DFT results

| crystal | space group | case | theory | remark | result |
|---|---|---|---|---|---|
| one Ni atom on a free-standing octahedral (1T) ZrS2 monolayer missing one S atom from the upper face and a nearest S atom from the lower face | - | - | rev-vdW-DF2 on r²SCAN+rVV10 geometries | the same calculation in r2SCAN+rVV10 missed its lab check; the empty opening is metastable | E_bind at the most favourable binding site, free-atom reference, positive when bound 5.13 eV; energy of the transition state for crossing the sheet, with the free atom as zero -3.83 eV; lowest-energy-site energy with respect to an adatom on the pristine monolayer -0.41 eV; energy of the penetration transition state referenced to the adatom on the pristine sheet 0.89 eV |
| Cu | Fm-3m, #225 | substitutional-interstitial Ag-H pair (Ag on the Cu site), separated by 3.12 Å, 3 host atoms adjacent to both, 6 Cu around H, 108-site supercell | PBEsol on rescaled r²SCAN geometries | not checked against measurements | binding energy E_b (positive values indicate an attractive interaction) 0.014 eV |
| one Ir atom adsorbed on 2% biaxially tensile-strained free-standing pristine monolayer h-BN | - | - | RPBE on r²SCAN+rVV10 geometries | the same calculation in r2SCAN+rVV10 missed its lab check | E_bind at the most favourable binding site, free-atom reference, positive when bound 0.36 eV; energy of the transition state for crossing the sheet, with the free atom as zero 3.73 eV |
| one Zn atom on free-standing graphene with a divacancy whose 4 rim atoms are replaced by N | - | - | RPBE on r²SCAN+rVV10 geometries | the same calculation in r2SCAN+rVV10 missed its lab check | E_bind at the most favourable binding site, free-atom reference, positive when bound 2.57 eV; lowest-energy-site energy with respect to an adatom on the pristine monolayer -2.67 eV |
| isolated Zn atom on a suspended pristine GaS monolayer | - | - | HSE06+rVV10 on r²SCAN+rVV10 geometries | the same calculation in r2SCAN+rVV10 missed its lab check | E_bind at the most favourable binding site, free-atom reference, positive when bound 0.14 eV; energy of the transition state for crossing the sheet, with the free atom as zero 1.79 eV |
| isolated Sb atom on a suspended pristine InSe monolayer | - | - | rev-vdW-DF2 on r²SCAN+rVV10 geometries | the same calculation in r2SCAN+rVV10 missed its lab check | E_bind at the most favourable binding site, free-atom reference, positive when bound 0.31 eV; energy of the transition state for crossing the sheet, with the free atom as zero 0.63 eV |
| one Mn atom on free-standing monolayer 1H-TaS2 with one S vacancy in the upper face | - | - | RPBE on rev-vdW-DF2 geometries | the same calculation in r2SCAN+rVV10 missed its lab check | E_bind at the most favourable binding site, free-atom reference, positive when bound 2.58 eV; energy of the transition state for crossing the sheet, with the free atom as zero -0.02 eV; lowest-energy-site energy with respect to an adatom on the pristine monolayer 0.42 eV; energy of the penetration transition state referenced to the adatom on the pristine sheet 2.97 eV |
| lone Cr atom on a substrate-free pristine 1H-WSe2 single layer | - | - | rev-vdW-DF2 on r²SCAN+rVV10 geometries | the same calculation in r2SCAN+rVV10 missed its lab check | E_bind at the most favourable binding site, free-atom reference, positive when bound 0.89 eV; energy of the transition state for crossing the sheet, with the free atom as zero 1.11 eV |
| one Ni atom on free-standing monolayer h-BN with a divacancy | - | - | HSE06+rVV10 on r²SCAN+rVV10 geometries | the same calculation in r2SCAN+rVV10 missed its lab check | E_bind at the most favourable binding site, free-atom reference, positive when bound 7.18 eV; energy of the transition state for crossing the sheet, with the free atom as zero -6.93 eV; lowest-energy-site energy with respect to an adatom on the pristine monolayer -6.95 eV; energy of the penetration transition state referenced to the adatom on the pristine sheet -6.70 eV |
| 1T-PtSe2 monolayer, free-standing, with one top-side Se point vacancy and one Cr atom | - | - | HSE06+rVV10 on r²SCAN+rVV10 geometries | the same calculation in r2SCAN+rVV10 missed its lab check; a lower state that displaces an atom of the sheet isn't counted | E_bind at the most favourable binding site, free-atom reference, positive when bound 3.44 eV; lowest-energy-site energy with respect to an adatom on the pristine monolayer -1.92 eV |
| W adatom on free-standing graphene with a hexavacancy (one six-membered ring missing) whose 6 rim atoms are replaced by O | - | - | HSE06+rVV10 on r²SCAN+rVV10 geometries | the same calculation in r2SCAN+rVV10 missed its lab check | E_bind at the most favourable binding site, free-atom reference, positive when bound 0.91 eV; energy of the transition state for crossing the sheet, with the free atom as zero 0.23 eV; lowest-energy-site energy with respect to an adatom on the pristine monolayer -0.36 eV; energy of the penetration transition state referenced to the adatom on the pristine sheet 0.79 eV |
| single K atom on freestanding monolayer h-BN with a tetravacancy (one B and its three nearest neighbours missing) | - | - | RPBE on r²SCAN+rVV10 geometries | the same calculation in r2SCAN+rVV10 missed its lab check | E_bind at the most favourable binding site, free-atom reference, positive when bound 0.39 eV; energy of the transition state for crossing the sheet, with the free atom as zero 2.62 eV; lowest-energy-site energy with respect to an adatom on the pristine monolayer -0.47 eV; energy of the penetration transition state referenced to the adatom on the pristine sheet 2.54 eV |
| Ir | Fm-3m, #225 | substitutional-interstitial Al-H pair (Al on the Ir site), cell with 108 lattice sites, defect–defect distance 4.30 Å, 1 bridging host atom, H 6-fold coordinated to Ir | PBEsol on rescaled r²SCAN geometries | not checked against measurements | binding energy E_b (positive values indicate an attractive interaction) 0.022 eV |
| Al (single atom) / free-standing 1L h-BN with one V_B | - | - | RPBE on r²SCAN+rVV10 geometries | the same calculation in r2SCAN+rVV10 missed its lab check | E_bind at the most favourable binding site, free-atom reference, positive when bound 10.17 eV; energy of the transition state for crossing the sheet, with the free atom as zero -9.62 eV; lowest-energy-site energy with respect to an adatom on the pristine monolayer -10.21 eV; energy of the penetration transition state referenced to the adatom on the pristine sheet -9.66 eV |
| Al | Fm-3m, #225 | substitutional-interstitial Mo-O pair (Mo on the Al site), 108-site cell, 2.19 Å separation, no common host neighbours, O with 3 Al neighbours | PBEsol on rescaled r²SCAN geometries | not checked against measurements; takes r2SCAN's k-mesh correction, which is too large for this functional | binding energy E_b (positive values indicate an attractive interaction) -0.633 eV |
| single Ru adatom on free-standing monolayer h-BN with a six-atom ring vacancy | - | - | HSE06+rVV10 on r²SCAN+rVV10 geometries | the same calculation in r2SCAN+rVV10 missed its lab check | E_bind at the most favourable binding site, free-atom reference, positive when bound 5.80 eV; lowest-energy-site energy with respect to an adatom on the pristine monolayer -4.99 eV |
| Bi adatom on free-standing 1L 1H-WSe2 with a WSe6 nanopore (one W and all six Se bonded to it absent) | - | - | HSE06+rVV10 on r²SCAN+rVV10 geometries | the same calculation in r2SCAN+rVV10 missed its lab check; the empty opening is metastable | E_bind at the most favourable binding site, free-atom reference, positive when bound 6.25 eV; lowest-energy-site energy with respect to an adatom on the pristine monolayer -5.90 eV |
| one W atom on a free-standing trigonal-prismatic (1H) MoSe2 monolayer with two adjacent Se top-bottom pairs missing | - | - | r²SCAN+rVV10 | this method missed its lab check; a lower state that displaces an atom of the sheet isn't counted | E_bind at the most favourable binding site, free-atom reference, positive when bound 6.58 eV; energy relative to bulk W at its deepest site 1.78 eV; lowest-energy-site energy with respect to an adatom on the pristine monolayer -4.99 eV |
| one Ni atom on substrate-free monolayer 1H-WSe2 with an isolated O_Se point defect in the top Se sublayer | - | - | RPBE on r²SCAN+rVV10 geometries | the same calculation in r2SCAN+rVV10 missed its lab check; a site away from the opening is lower | E_bind at the most favourable binding site, free-atom reference, positive when bound 2.02 eV; lowest-energy-site energy with respect to an adatom on the pristine monolayer -0.01 eV |
| single Mn adatom on free-standing pristine graphene under 4% biaxial tensile strain | - | - | HSE06+rVV10 on r²SCAN+rVV10 geometries | the same calculation in r2SCAN+rVV10 missed its lab check; may not be converged | E_bind at the most favourable binding site, free-atom reference, positive when bound 0.38 eV; energy of the transition state for crossing the sheet, with the free atom as zero 5.58 eV |
| single Ca atom on free-standing pristine h-BN monolayer | - | - | RPBE on r²SCAN+rVV10 geometries | the same calculation in r2SCAN+rVV10 missed its lab check | E_bind at the most favourable binding site, free-atom reference, positive when bound -0.10 eV; energy of the transition state for crossing the sheet, with the free atom as zero 7.68 eV |
| one cobalt atom on an unsupported 1H-WSe2 monolayer with a pair of selenium vacancies stacked directly above one another in the two faces | - | - | RPBE on r²SCAN+rVV10 geometries | the same calculation in r2SCAN+rVV10 missed its lab check | E_bind at the most favourable binding site, free-atom reference, positive when bound 2.81 eV; energy of the transition state for crossing the sheet, with the free atom as zero -1.13 eV; lowest-energy-site energy with respect to an adatom on the pristine monolayer -1.51 eV; energy of the penetration transition state referenced to the adatom on the pristine sheet 0.17 eV |
| single Ta atom on suspended monolayer h-BN with a six-atom nanopore (one ring missing), 6 rim atoms each saturated by one H | - | - | RPBE on r²SCAN+rVV10 geometries | the same calculation in r2SCAN+rVV10 missed its lab check; a lower state that displaces an atom of the sheet isn't counted | E_bind at the most favourable binding site, free-atom reference, positive when bound 0.98 eV; lowest-energy-site energy with respect to an adatom on the pristine monolayer -0.88 eV |
| 1T-HfSe2 monolayer, free-standing, with one top-side Se point vacancy and one In atom | - | - | HSE06+rVV10 on r²SCAN+rVV10 geometries | the same calculation in r2SCAN+rVV10 missed its lab check | E_bind at the most favourable binding site, free-atom reference, positive when bound 2.36 eV; energy of the transition state for crossing the sheet, with the free atom as zero 0.64 eV; lowest-energy-site energy with respect to an adatom on the pristine monolayer -0.17 eV; energy of the penetration transition state referenced to the adatom on the pristine sheet 2.83 eV |